Simulation summary

Task: estimate the HSEsol result for InAl3Sb2As2 in R3m, rhombohedral.
Answer: theoretical E_g^dir 0.942 eV and harmonic mean of the directional hole effective masses 0.185 mₑ

Task: estimate the HSE06 result for delafossite YCuO2 in R-3m, rhombohedral.
Answer: theoretical E_g^dir 4.071 eV and optical transition energy (median) 9.000 eV

Task: estimate the MS0 result for Na2ScSbTe4 in P2/m.
Answer: theoretical E_g^dir 1.217 eV

Task: estimate the HSE06 result for InGaAlN3 in P63mc, hexagonal.
Answer: theoretical E_g^dir 2.096 eV